First-principles data

## Mn2Fe2PtNi5 in P4mm
r2SCAN+rVV10 results
electronic DOS in a window of about ±0.2 eV centered on the Fermi energy: 0.736 states/eV per atom
DOS spin polarization near EF: -60.91 %
largest single-site spin moment (m_max): 3.658 Bohr magnetons

## trigonal Y2SbTe2S in P-3m1
r²SCAN results
electronic DOS in a window of about ±0.2 eV centered on the Fermi energy: 0.524 states/eV per atom

## tetragonal Sr2BiNbO6 in P4/mmm
RPBE results
electronic DOS in a window of about ±0.2 eV centered on the Fermi energy: 0.131 states/eV per atom

## monoclinic TaNbW2 in P2/m, -3% uniaxial strain along [100], other dimensions held
GGA-PBE results
calculated Eg: 0.00 eV